Calculated properties

crystal & symmetry & case & functional & energy of cleavage [J m⁻²] \\
\hline
ordered InSe$_{0.5}$S$_{0.5}$ & R3m & sheet, 3-layer & BLYP+D3(BJ) & 0.6 \\